Simulation summary

Calculations on HfRh5 (Cmmm, #65) ((001) plane strained biaxially by +1%) with r2SCAN+SOC yield a density of states within about 0.2 eV of the Fermi level of 1.104 states/eV per atom.

With PBEsol, we obtain for Y2Cr2C3 (C2/m, #12) an elastic Debye temperature of 496.5 K.

With PBEsol, we obtain for FeCo2Ge (P4/mmm) (-1.6% biaxial strain in the (001) plane) a magnetic moment of 1.26 μB/atom. Measurements on unstrained FeCo2Ge (L2_1, Fm-3m) find a saturation moment per atom of 1.43 μB.

With SevenNet-l3i5 (machine-learned potential), we obtain for SrMgAg4Sn2 (R-3m) an elastic constant C11 of 89.16 GPa, an elastic constant C12 of 58.20 GPa, an elastic constant C13 of 45.27 GPa, an elastic constant C33 of 57.77 GPa and an elastic constant C44 of 3.17 GPa.

Calculations on ZrW3SSe7 (Cm, #8) with r2SCAN+rVV10 yield a density of 7.791 g/cm³, a mean distance to the nearest neighbour of 2.534 Å, a lattice constant a of 26.33 Å, a lattice constant b of 3.395 Å, a lattice constant c of 5.989 Å and a β of the conventional cell of 102.2 °.

Calculations on Al2IrCrO8 (Cmmm, #65) with r2SCAN yield a density of 6.193 g/cm³, a mean distance to the nearest neighbour of 1.883 Å, a lattice constant a of 6.168 Å, a lattice constant b of 6.315 Å, a lattice constant c of 5.867 Å and a mean distance from the Al site to its 6 nearest neighbours of 1.898 Å.

With PBEsol, we obtain for Cs2InCl5 (P4/mmm) a formation energy of -1.68 eV/atom.

Calculations on GdYP2 (R-3m, #166) ((0001) plane strained biaxially by +2.4%) with PBEsol yield a density of states within about 0.2 eV of the Fermi level of 0.115 states/eV per atom, a spin polarisation near the Fermi level of 19.04 %, a largest spin moment on one atom of 6.791 μB, an energy relative to the unstrained cell of 12.00 meV/atom and a mean in-plane stress, positive in tension of 3.578 GPa.

Calculations on Ni2Te3 (R-3) with r2SCAN+rVV10 yield a formation energy of -0.22 eV/atom.

With LDA, we obtain for Na2LiCoH6 (Fm-3m) a volume of 8.1 Å³/atom.

With HSE06+D3(BJ), we obtain for C14H12Ag2F6N4S4 (P-1, #2) (remark: doubtful: the cell isn't fully relaxed) a volume of 12.9 Å³/atom.

Calculations on InTi3Bi5 (P6/mmm, #191) with r2SCAN yield a lattice constant a of 5.752 Å, a lattice constant c of 9.027 Å, a density of 8.369 g/cm³ and a mean distance to the nearest neighbour of 3.037 Å.

With HSE06, we obtain for CsKMoOF5 (Imm2, #44) ((010) plane strained biaxially by -2%) a largest spin moment on one atom of 0.908 μB, an energy relative to the unstrained cell of 1.449 meV/atom and a mean in-plane stress, positive in tension of -0.318 GPa.

With HSE06, we obtain for BaSnF6 (Fm-3m) (+1.6% biaxial strain in the (111) plane) an electron effective mass of 0.68 m_e.

With HSE06, we obtain for BaWO4 (I41/amd, #141) a calculated band gap of 6.10 eV.

Calculations on ordered Sn0.5Ge0.5S (R-3m, #166) with PET-OMAD-S (machine-learned potential) yield a formation energy of -0.36 eV/atom.